Simulation summary

At the r²SCAN+rVV10 level, the reaction AsH3(g) → AsH2* + H* (dissociative adsorption; AsH2 goes to the Ga atom and H to the As atom) at two bonded surface atoms (bare Ga and bare As) on clean GaAs (110) (1.35 nm² cell) shows a TS distance between the As and Ga atoms that become bonded of 2.47 Å, a TS distance between the H and As atoms that become bonded of 1.78 Å, a d(As–H) at the TS (bond cleaved) of 1.87 Å and a lower bound on the magnitude of the imaginary frequency at the transition state of 828 cm-1.